Calculated properties

formula & symmetry & system & functional & remark & result \\
\hline
SnSrSe$_{2}$ & R-3m & - & BEEF-vdW & - & effective mass of electrons 0.23 m₀ \\
TiHgCu$_{2}$SSe$_{3}$ & Cm & - & DFT (PBEsol) & without LO-TO splitting & highest-frequency Γ mode without LO–TO splitting 393 1/cm \\
AsGa$_{2}$Al$_{2}$N$_{5}$ & R3m & on the lattice of InGa2Al2N5 & DFT (PBEsol) & without LO-TO splitting & highest-frequency Γ mode without LO–TO splitting 729 1/cm \\
In3GaAlAs5 & Imm2 & - & PET-OMAD-S (machine-learned potential) & - & modulus of rigidity (Hill average) 28.48 GPa; Hill Young's modulus E$_{H}$ 73.39 GPa; Poisson's ratio ν$_{H}$ in the Hill approximation 0.288; empirically predicted hardness H$_{V}$ 4.300 GPa; polycrystalline longitudinal sound velocity 4.285 km s⁻¹; v$_{t}$ (polycrystal) 2.337 km s⁻¹ \\